Calculated properties

Calculations on a Mo_Zn center in wurtzite zinc oxide (charge +2, spin 1, about C3v symmetry, nucleus: Mo with 5 O at 1.91 to 2.19 Å, part of the defect and with the most spin) with HSE06 (remark: transition-metal guests' couplings missed their lab check; the orbital term is left out, and may be large) yield a smallest-magnitude principal value of the ⁹⁵Mo hyperfine tensor of 59.1 MHz, a ⁹⁵Mo principal hyperfine coupling constant of intermediate magnitude of 106 MHz, a largest-magnitude principal component of the molybdenum-95 hyperfine interaction of 106 MHz and a core contribution to the Fermi contact term of ⁹⁵Mo of 17.9 MHz.